r2SCAN+rVV10 predicts that SiC2N4(110) (Pn-3m) on top of YNiBi(110) (F-43m) has a W_sep of 0.158 J/m², a minimum interfacial distance of 2.08 Å and an interface dipole potential of 1.10 eV.
r2SCAN+rVV10 gives the niobium(110)/rhombohedral oxyfluoride-type yttrium oxyfluoride (0001) interface (remark: this method failed a lab check: a work of adhesion's change between two substrates) a W_sep of 0.640 J/m², a work of adhesion (capped at twice the metal surface energy) of 0.640 J/m² and a contact angle θ of 138 degrees.
r2SCAN+rVV10 gives bismuth oxyfluoride (001) (P4/nmm) on top of gallium(III) selenide (010) (Cc) a W_sep of 0.504 J/m², a minimum interfacial distance of 1.93 Å and an interface dipole potential of -1.08 eV.
r2SCAN+rVV10 predicts that platinum diselenide (0001) (P-3m1) on top of manganese arsenide (10-10) (P63/mmc), fit 2 has a W_sep of 0.398 J/m², a minimum interfacial distance of 2.64 Å and a ΔΦ (PtSe2 relative to MnAs) of 0.0331 eV.
r2SCAN+rVV10 gives niobium nitride (10-12) (P-6m2) on top of AgCd2GaS4(100) (Pmn21) (remark: this method failed a lab check: work of separation) a W_sep of 2.66 J/m².
r2SCAN+rVV10 predicts that PtCoO2(0001) (R-3m) on top of palladium(111) (Fm-3m) has a W_sep of 5.13 J/m², a minimum interfacial distance of 2.75 Å and a ΔΦ (PtCoO2 relative to Pd) of 0.169 eV.
r2SCAN+rVV10 gives aluminum(100) (Fm-3m) on top of BaCu4S3(010) (Cmcm), fit 2 (remark: this method failed a lab check: work of separation) a W_sep of 0.495 J/m².
r2SCAN+rVV10 predicts that Pnma CaTiO3(001) on F-43m BP(110) has a W_sep of 1.60 J/m², a minimum interfacial distance of 1.47 Å and an interface dipole potential of -2.20 eV.
r2SCAN+rVV10 predicts that zirconium monosulfide (001) (P4/nmm) on top of dicalcium silicide (100) (Pnma) (remark: this method failed a lab check: work of separation) has a W_sep of 0.659 J/m².
r2SCAN+rVV10 gives molybdenum dioxide (100) (P42/mnm) on top of nickel subsulfide (10-11) (R32), fit 2 a W_sep of 0.661 J/m², a minimum interfacial distance of 1.95 Å and a ΔΦ (MoO2 relative to Ni3S2) of 1.49 eV.
r2SCAN+rVV10 predicts that Fm-3m Fe3Al(111) on P-3m1 PtS2(0001) (remark: this method failed a lab check: work of separation) has a W_sep of 1.97 J/m².
r2SCAN+rVV10 gives GST124(0001) (R-3m) on top of tungsten disulfide (0001) (P63/mmc), fit 2 a W_sep of 0.273 J/m², a minimum interfacial distance of 3.54 Å and an interface dipole potential of -0.0797 eV.
r2SCAN+rVV10 gives Fm-3m Al(100) on Pnnm NiSb2(101) a W_sep of 1.39 J/m², a minimum interfacial distance of 2.48 Å and a ΔΦ (Al relative to NiSb2) of -0.298 eV.
r2SCAN+rVV10 predicts that dicobalt silicide (001) (Pnma) on top of ScAlN2(100) (Pmc21) [wurtzite (11-20)] (remark: this method failed a lab check: work of separation) has a W_sep of 2.04 J/m².
r2SCAN+rVV10 predicts that Bi2Se3O10(110) (C2/c) on top of calcium fluoride (111) (Fm-3m) has a W_sep of 0.342 J/m², a minimum interfacial distance of 2.18 Å and an interface dipole potential of 0.405 eV.
r2SCAN+rVV10 gives barium tritelluride (101) (P-421m) on top of lead iodide (0001) (P63mc) [4H polytype] a W_sep of 0.254 J/m², a minimum interfacial distance of 3.24 Å and an interface dipole potential of -0.493 eV.